{"compound": "atomic H adsorbed on Al/Ir-terminated IrAl(110) precovered with 4.9 I per nm²", "system": "1.02 nm² cell", "method": "RPBE//rev-vdW-DF2", "remark": "the same calculation in rev-vdW-DF2 missed its lab check on clean surfaces", "formation energy with H2(g) as the reference state [eV]": -0.17, "change in adsorption energy relative to the clean surface (positive = weaker binding) [eV]": 0.34}
{"compound": "a-Ga-Zn-O (cation ratio Ga:Zn = 2:1)", "system": "O atom (bonded to 1 Ga and 2 Zn at 1.84 to 1.99 Å), sample 5, generated by quenching, no defect introduced", "method": "LAK on r²SCAN geometries", "remark": "such values missed their lab check; a learned potential made the glass", "C_Q (e²qQ/h) of ¹⁷O [MHz]": 5.07}
{"compound": "reaction Hf(CpH)* → Hf* + CpH* on Hf/N-terminated HfN(100)", "method": "harmonic transition-state theory on optB88-vdW//rev-vdW-DF2", "remark": "the same calculation in rev-vdW-DF2 missed its lab check on barriers; DFT didn't follow the whole path", "lg(k_fwd/s⁻¹) at 200 °C": -10.7, "lg(k_fwd/s⁻¹) at 300 °C": -6.8, "lg(k_fwd/s⁻¹) at 400 °C": -4.0, "300 °C reverse rate constant per site at unit coverages, log10(k/s⁻¹)": 1.3}
{"compound": "AlN in the flat-layer P6_3/mmc-type hexagonal structure (planarity imposed), with Mg on 8.33% and Zr on 8.33% of cation sites", "system": "epitaxial constraint: wurtzite-phase (0001), biaxial strain +2%, single quasirandom configuration, Al40Mg4Zr4N48", "method": "r²SCAN+rVV10", "remark": "not checked against measurements", "a [Å]": 3.238, "c-axis lattice parameter [Å]": 4.386}